DFT results

thermal ALD of Ru on Ru(0001) from Ru(CH2CHCH2)2(cod), then CH3OH, doses: 10 Pa for 2 s then 100 Pa for 10 s, with 5 s purges, cod: 1,5-cyclooctadiene / a mean-field microkinetic model on r²SCAN+rVV10//rev-vdW-DF2 (worse than guessing on published processes) (remark: this model missed its lab check; the model has no sink for the precursor's carbon, so any that stays limits growth; no growth of Ru, with solid C favoured; that may be false, as this functional puts deposition too far uphill) / net Ru GPC at 100 °C: 0.00 atoms/nm² / net Ru GPC at 200 °C: 0.00 atoms/nm² / net Ru GPC at 300 °C: 0.00 atoms/nm² / net Ru GPC at 400 °C: 0.00 atoms/nm²
thermal ALD of RuSi on Ru/Si-terminated CsCl-type RuSi(110) from Ru(chd)(CO)3, then SiCl4, then H2, doses: 10 Pa for 2 s then 100 Pa for 10 s then 100 Pa for 10 s, with 5 s purges, chd: 1,3-cyclohexadiene / a mean-field microkinetic model on rev-vdW-DF2 (worse than guessing on published processes) (remark: this model missed its lab check; growth from the precursor alone may be false; the model has no sink for the precursor's carbon, so any that stays limits growth; some by-products' volatility is assumed; no growth of RuSi, with solid SiO2 favoured; that may be false, as this functional puts deposition too far uphill; not yet steady) / net Ru GPC at 100 °C: 0.00 atoms/nm² / net Si GPC at 100 °C: 0.00 atoms/nm²